DFT results

Task: estimate the LDA result for tetragonal AlLiO2 (space group I-42d, No. 122).
Answer: minimum optical phonon frequency ω_min at the Γ point (imaginary modes negative) 297.9 cm-1

Q: What does PBEsol give for trigonal In5BAs2Sb4 (space group P3m1, No. 156)?
A: The minimum optical phonon frequency ω_min at the Γ point (imaginary modes negative) is 18.57 cm-1.

Task: estimate the r²SCAN+D3(BJ) result for hexagonal YHBrI (space group P63mc, No. 186) (+2% uniaxial deformation along [0001]).
Answer: minimum optical phonon frequency ω_min at the Γ point (imaginary modes negative) 13.48 cm-1

Q: What does PBEsol give for orthorhombic PdMo2Si3 (space group Amm2, No. 38)?
A: The minimum optical phonon frequency ω_min at the Γ point (imaginary modes negative) is 34.29 cm-1.

Task: estimate the PBEsol result for triclinic WMo3O12 (space group P1, No. 1) (under biaxial strain of -3% in the (001) plane).
Answer: minimum optical phonon frequency ω_min at the Γ point (imaginary modes negative) 61.32 cm-1, one-third of the trace of the high-frequency dielectric tensor 6.380 and zero-frequency electronic refractive index (directional average) 2.526

Task: estimate the PET-MAD-S 1.6 (machine-learned potential) result for AlV2C MAX phase (space group P63/mmc, No. 194) (-3% uniaxial deformation along [11-20]).
Answer: minimum optical phonon frequency ω_min at the Γ point (imaginary modes negative) 105.6 cm-1

Task: estimate the PBEsol result for Li5H4F (space group R-3m).
Answer: minimum optical phonon frequency ω_min at the Γ point (imaginary modes negative) 140.5 cm-1

Q: What does r²SCAN give for tetragonal Mo2CrTa3 (space group P4/mmm, No. 123)?
A: The minimum optical phonon frequency ω_min at the Γ point (imaginary modes negative) is 63.30 cm-1.

Task: estimate the HSE06 result for hexagonal MoP (under +2.4% shear between [11-20] and [0001]).
Answer: minimum optical phonon frequency ω_min at the Γ point (imaginary modes negative) 398.7 cm-1

Q: What does HSE06 give for triclinic TeSe3O (space group P1, No. 1) (under biaxial strain of -1% in the (010) plane)?
A: The minimum optical phonon frequency ω_min at the Γ point (imaginary modes negative) is 32.35 cm-1.

Task: estimate the PBEsol result for cubic ScAgCsFrCl6 (space group F-43m, No. 216).
Answer: minimum optical phonon frequency ω_min at the Γ point (imaginary modes negative) 43.67 cm-1, one-third of the trace of the high-frequency dielectric tensor 3.677, zero-frequency electronic refractive index (directional average) 1.917 and signed birefringence (n_ε − n_ω) 0.000

Q: What does MACE-MPA-0 (machine-learned potential) give for monoclinic Zn2Si2PSb3 (space group C2, No. 5)?
A: The minimum optical phonon frequency ω_min at the Γ point (imaginary modes negative) is 59.93 cm-1.